Computed values

bond-breaking step CH3CHCH2* → CH2CHCH2* + hydrogen adatom on iridium (211) with a preadsorbed CO density of 7.3 nm⁻², 1.09 nm² cell / rev-vdW-DF2 (remark: the layer has a lower arrangement that the search missed; the barrier may be too high, as the path starts above the reactants' lowest state; the layer rearranges into a higher form than its reference, and a lower one may exist) / transition-state C–H bond length for the bond being broken: 1.39 Å / magnitude of the TS imaginary frequency with the slab atoms held fixed: 518 cm-1 / transition-state net Bader charge of the adsorbate: 0.07 e / ZPVE correction to the forward barrier height: -0.11 eV